At the AMSET without the carriers' screening of phonons (r2SCAN's bands fitted to HSE06's, with spin-orbit coupling) level, ordered Mg0.5Zn0.5S (Pna2_1) (temperature: 300, bands: hse06, carriers: holes, doping: 19) shows a hole mobility at 300 K (AMSET) of 12 cm²/Vs, an AMSET-calculated p-type mobility at 300 K along the axis with the second-highest mobility of 12 cm²/Vs, a POP share of the total hole scattering rate at 300 K (pure crystal) of 84 %, a hole POP scattering rate at 300 K (undoped crystal) of 77.9 per ps, a μ_p from AMSET at 300 K and 10¹⁹ holes/cm³ of 8 cm²/Vs and an AMSET electrical conductivity at 300 K for a hole concentration of 10¹⁹ cm⁻³ of 12 S/cm.
At the AMSET without the carriers' screening of phonons (r2SCAN's bands fitted to HSE06's, with spin-orbit coupling) level, CdBeSe2 (Pna2_1) shows a hole mobility at 300 K (AMSET) of 33 cm²/Vs, a p-type PF_max (AMSET, 300 K) of 4.2 μW/(cm K²), a p-type Seebeck coefficient S (10¹⁹ cm⁻³, 300 K, AMSET) of 258 uV/K, a p-type zT_max at 300 K for an assumed κ_lat of 0.11, an AMSET-calculated p-type mobility at 300 K along the axis with the second-highest mobility of 28 cm²/Vs and a hole POP scattering rate at 300 K (undoped crystal) of 72.6 per ps.
According to AMSET in r2SCAN, Zn4OSe3 (P-43m) (temperature: 300, carriers: holes, doping: 19) has a hole mobility at 300 K (AMSET) of 24 cm²/Vs, a p-type Seebeck coefficient S (10¹⁹ cm⁻³, 300 K, AMSET) of 406 uV/K and a p-type PF_max (AMSET, 300 K) of 28.2 μW/(cm K²).
At the AMSET, without screening, in r2SCAN with spin-orbit coupling level, AgZnGaS3 (C222) (temperature: 300, carriers: holes, doping: 19) shows a hole mobility at 300 K (AMSET) of 23 cm²/Vs, a p-type Seebeck coefficient S (10¹⁹ cm⁻³, 300 K, AMSET) of 354 uV/K and a p-type PF_max (AMSET, 300 K) of 5.8 μW/(cm K²).
According to AMSET without the carriers' screening of phonons (r2SCAN's bands fitted to HSE06's, with spin-orbit coupling), ZnInON (Pca21) has a hole mobility at 300 K (AMSET) of 17 cm²/Vs, a p-type PF_max (AMSET, 300 K) of 8.4 μW/(cm K²), a p-type Seebeck coefficient S (10¹⁹ cm⁻³, 300 K, AMSET) of 436 uV/K, a p-type zT_max at 300 K for an assumed κ_lat of 0.23, an AMSET-calculated p-type mobility at 300 K along the axis with the second-highest mobility of 21 cm²/Vs and a hole POP scattering rate at 300 K (undoped crystal) of 34.0 per ps.
At the AMSET in r2SCAN with spin-orbit coupling level, BaHoAgSe3 (Cmcm) (temperature: 300, carriers: holes, doping: 19) shows a hole mobility at 300 K (AMSET) of 20 cm²/Vs, a p-type Seebeck coefficient S (10¹⁹ cm⁻³, 300 K, AMSET) of 225 uV/K and a p-type PF_max (AMSET, 300 K) of 8.7 μW/(cm K²).
According to AMSET without the carriers' screening of phonons (r2SCAN's bands fitted to HSE06's, with spin-orbit coupling), Mg2GeS4 (Pnma) has a hole mobility at 300 K (AMSET) of 10 cm²/Vs, a p-type PF_max (AMSET, 300 K) of 3.6 μW/(cm K²), a p-type Seebeck coefficient S (10¹⁹ cm⁻³, 300 K, AMSET) of 376 uV/K, a p-type zT_max at 300 K for an assumed κ_lat of 0.10, an AMSET-calculated p-type mobility at 300 K along the axis with the second-highest mobility of 10 cm²/Vs and a hole POP scattering rate at 300 K (undoped crystal) of 109.9 per ps.
At the AMSET, without screening, in r2SCAN with spin-orbit coupling level, Ga4GeSb2Se (I-42m) (temperature: 300, carriers: holes, doping: 19) shows a hole mobility at 300 K (AMSET) of 360 cm²/Vs, a p-type Seebeck coefficient S (10¹⁹ cm⁻³, 300 K, AMSET) of 229 uV/K and a p-type PF_max (AMSET, 300 K) of 19.4 μW/(cm K²).
At the AMSET without the carriers' screening of phonons (r2SCAN's bands fitted to HSE06's, with spin-orbit coupling) level, As2Se2S (C2/m) shows a hole mobility at 300 K (AMSET) of 33 cm²/Vs, a p-type PF_max (AMSET, 300 K) of 7.1 μW/(cm K²), a p-type Seebeck coefficient S (10¹⁹ cm⁻³, 300 K, AMSET) of 296 uV/K, a p-type zT_max at 300 K for an assumed κ_lat of 0.17, an AMSET-calculated p-type mobility at 300 K along the axis with the second-highest mobility of 23 cm²/Vs and a hole POP scattering rate at 300 K (undoped crystal) of 91.7 per ps.
At the AMSET without the carriers' screening of phonons (r2SCAN's bands fitted to HSE06's, with spin-orbit coupling) level, Cu2ZnSiS4 (Pmn2_1) shows a hole mobility at 300 K (AMSET) of 40 cm²/Vs, a p-type Seebeck coefficient S (10¹⁹ cm⁻³, 300 K, AMSET) of 302 uV/K, an AMSET-calculated p-type mobility at 300 K along the axis with the second-highest mobility of 22 cm²/Vs, a hole POP scattering rate at 300 K (undoped crystal) of 44.2 per ps, a POP share of the total hole scattering rate at 300 K (pure crystal) of 96 % and an AMSET electrical conductivity at 300 K for a hole concentration of 10¹⁹ cm⁻³ of 30 S/cm.
According to AMSET without the carriers' screening of phonons (r2SCAN's bands fitted to HSE06's, with spin-orbit coupling), HgBeTe2 (I-42d) has a hole mobility at 300 K (AMSET) of 53 cm²/Vs, a p-type PF_max (AMSET, 300 K) of 7.2 μW/(cm K²), a p-type Seebeck coefficient S (10¹⁹ cm⁻³, 300 K, AMSET) of 261 uV/K, a p-type zT_max at 300 K for an assumed κ_lat of 0.18, an AMSET-calculated p-type mobility at 300 K along the axis with the second-highest mobility of 51 cm²/Vs and a hole POP scattering rate at 300 K (undoped crystal) of 71.8 per ps.
At the AMSET (r2SCAN's bands fitted to HSE06's, with spin-orbit coupling) level, chalcopyrite ZnGeP2 (temperature: 300, bands: hse06, carriers: holes, doping: 19) shows a hole mobility at 300 K (AMSET) of 433 cm²/Vs, an AMSET-calculated p-type mobility at 300 K along the axis with the second-highest mobility of 394 cm²/Vs, a POP share of the total hole scattering rate at 300 K (pure crystal) of 87 %, a hole POP scattering rate at 300 K (undoped crystal) of 8.4 per ps, a μ_p from AMSET at 300 K and 10¹⁹ holes/cm³ of 143 cm²/Vs and an AMSET electrical conductivity at 300 K for a hole concentration of 10¹⁹ cm⁻³ of 230 S/cm. Experiment gives it a hole mobility of 20 cm²/(V s) (1e+11 carriers per cm³, 298 K).
According to AMSET without the carriers' screening of phonons (r2SCAN's bands fitted to HSE06's, with spin-orbit coupling), CaPo (Fm-3m) (temperature: 300, bands: hse06, carriers: holes, doping: 19) has a hole mobility at 300 K (AMSET) of 71 cm²/Vs, an AMSET-calculated p-type mobility at 300 K along the axis with the second-highest mobility of 71 cm²/Vs, a POP share of the total hole scattering rate at 300 K (pure crystal) of 97 %, a hole POP scattering rate at 300 K (undoped crystal) of 68.2 per ps, a μ_p from AMSET at 300 K and 10¹⁹ holes/cm³ of 54 cm²/Vs and an AMSET electrical conductivity at 300 K for a hole concentration of 10¹⁹ cm⁻³ of 86 S/cm.
At the AMSET without the carriers' screening of phonons (r2SCAN's bands fitted to HSE06's, with spin-orbit coupling) level, wurtz-stannite Cu2CdSiS4 (temperature: 300, bands: hse06, carriers: holes, doping: 19) shows a hole mobility at 300 K (AMSET) of 26 cm²/Vs, an AMSET-calculated p-type mobility at 300 K along the axis with the second-highest mobility of 14 cm²/Vs, a POP share of the total hole scattering rate at 300 K (pure crystal) of 94 %, a hole POP scattering rate at 300 K (undoped crystal) of 63.5 per ps, a μ_p from AMSET at 300 K and 10¹⁹ holes/cm³ of 15 cm²/Vs and an AMSET electrical conductivity at 300 K for a hole concentration of 10¹⁹ cm⁻³ of 24 S/cm.
According to AMSET without the carriers' screening of phonons (r2SCAN's bands fitted to HSE06's, with spin-orbit coupling), AcAs (Fm-3m) (temperature: 300, bands: hse06, carriers: holes, doping: 19) has a hole mobility at 300 K (AMSET) of 94 cm²/Vs, an AMSET-calculated p-type mobility at 300 K along the axis with the second-highest mobility of 94 cm²/Vs, a POP share of the total hole scattering rate at 300 K (pure crystal) of 98 %, a hole POP scattering rate at 300 K (undoped crystal) of 60.5 per ps, a μ_p from AMSET at 300 K and 10¹⁹ holes/cm³ of 80 cm²/Vs and an AMSET electrical conductivity at 300 K for a hole concentration of 10¹⁹ cm⁻³ of 127 S/cm.